TiAl3 (titanium trialuminide) in #194, neutral helium at an interstitial site, simulation box of 48 atoms by DFT (LDA) → DOS within ~0.4 eV of EF 0.560 states/eV per atom
Cu2ScO4 in #15, substitutional lanthanum on the scandium site, sublattice concentration 1/4 by HISS (remark: doubtful: the cell isn't fully relaxed) → net spin magnetic moment per cell 4 Bohr magnetons, largest on-site spin moment 0.742 Bohr magnetons
Tl2Zn3Se6 in #146 by AM05 → calculated Eg 0.00 eV
NiPtMoV in #47, substitutional niobium on the vanadium site, sublattice concentration 1/8 by mBEEF → DOS within ~0.4 eV of EF 0.817 states/eV per atom
Al4ZnFe3 in #123, neutral zinc-on-iron antisite defect (site 2 of 3), 32-atom supercell, referenced to the pure elements by DFT-PBEsol → energy of formation 0.28 eV
ScHfAg, (001) film, about 12 Å thick ({001} on the underlying tetragonal axes) by SOGGA → DOS within ~0.2 eV of EF 1.683 states/eV per atom
AuPd5 in #12, (010) slab, 16.6 Å thick layer by DFT-PBEsol → surface energy per unit area 1.95 J/m²
Rb4SSe in P4/mmm by DFT-HSE06 → calculated minimum vertical band gap 2.761 eV